Calculated properties

orthorhombic AlPb2TaO6 (space group No. 25) | mBJ (remark: doubtful) | electron effective mass 0.55 m_e
Lu4Ti3O12 (space group R-3) | DFT (PBEsol) | electron effective mass 1.34 m_e
monoclinic Ti2GeO6 (space group No. 5) | DFT (PBEsol) (remark: doubtful) | electron effective mass 1.98 m_e
TaNbO5 (space group I4mm), at 2 GPa | DFT (PBE) | electron effective mass 0.40 m_e
trigonal MgZnO2 (space group No. 156) | DFT (PBEsol) | electron effective mass 0.26 m_e
GaAl3N4 (space group P-4m2) | r2SCAN meta-GGA | electron effective mass 0.38 m_e
tetragonal La2GaAlO6 (space group No. 124) | PBE+D3(BJ) | electron effective mass 0.61 m_e
trigonal Mo2S3Se (space group No. 156), uniaxially strained by +3.6% along [1-100] | GFN1-xTB (tight binding) (remark: doubtful: it relaxed to a cell whose proportions differ from the given one's by over 8%) | electron effective mass 0.80 m_e
monoclinic P4S5 (space group No. 11), shear strain of +3.6% between the [100] and [010] directions | r2SCAN+D3(BJ) (remark: doubtful) | electron effective mass 0.85 m_e
orthorhombic SiCN2H5BrCl2 (space group No. 25) | DFT-LDA | electron effective mass 0.28 m_e
geikielite (MgTiO3) | DFT (PBEsol) (remark: doubtful) | electron effective mass 3.34 m_e
trigonal InAsO4 (space group No. 152) | DFT (PBEsol) | electron effective mass 0.37 m_e
orthorhombic Li2Bi2Se3S (space group No. 44) | LAK | electron effective mass 0.11 m_e
trigonal W4S3Se5 (space group No. 156) | DFT-LDA | electron effective mass 0.50 m_e
cubic WMoO6 (space group No. 225) | r2SCAN meta-GGA (remark: doubtful) | electron effective mass 0.24 m_e
rhombohedral SnSi7C8 (space group No. 160), uniaxially strained by -0.5% along [0001] | DFT (PBE) (remark: doubtful: the gap is so narrow that the bands may be inverted) | electron effective mass 0.31 m_e
InF, sheet | r2SCAN meta-GGA | electron effective mass 0.46 m_e
monoclinic SnZnO2 (space group No. 11) | rSCAN | electron effective mass 0.47 m_e
hexagonal AuScO2 (space group No. 194), +1.5% biaxial strain parallel to (0001) | GLLB-SC | electron effective mass 0.72 m_e
GeSi2N4 (space group Pm), -2.4% biaxial strain in the (100) plane, other dimensions held | DFT (PBE) | electron effective mass 0.42 m_e
monoclinic Cd6S5Se (space group No. 8) | GLLB-SC | electron effective mass 0.16 m_e
trigonal Ga2AlAs3 (space group No. 156), -0.75% biaxial strain parallel to (0001) | DFT (PBEsol) | electron effective mass 0.05 m_e
Cd2Zn3S4Se (space group R3m), -3.6% biaxial strain in the (0001) plane, other dimensions held | DFT (PBEsol) | electron effective mass 0.13 m_e
WMoSe4 (space group P-6m2), +1.5% biaxial strain in the (0001) plane | r2SCAN meta-GGA (remark: doubtful) | electron effective mass 0.55 m_e
K2CuSb (space group Cmcm), +2% biaxial strain in the (001) plane | TASK | electron effective mass 0.47 m_e
SnSSe (space group Cc), +1.6% uniaxial strain along [010] | GLLB-SC | electron effective mass 0.36 m_e
monoclinic SnGe3SeTe3 (space group No. 8), (001) biaxial strain, ε∥ = +2%, ε⊥ = 0 | DFT-LDA (remark: doubtful) | electron effective mass 0.22 m_e
orthorhombic Sr2ZrSnO6 (space group No. 25) | DFT (PBE) | electron effective mass 0.31 m_e
monoclinic Cd2ZnCl6 (space group No. 12), -0.8% biaxial strain parallel to (010) | optB86b-vdW | electron effective mass 0.36 m_e
cubic diamond (C), at a pressure of 4 GPa | SCC-DFTB (tight binding) | electron effective mass 0.37 m_e [measured: C (diamond, Fd-3m) at ambient pressure: electron mass = 0.386 m_e (single crystal, conductivity, time-resolved cyclotron resonance)]
tetragonal HfTiS4 (space group No. 115) | r2SCAN meta-GGA | electron effective mass 0.21 m_e
fluorite HfO2 | DFT (PBEsol) | electron effective mass 0.76 m_e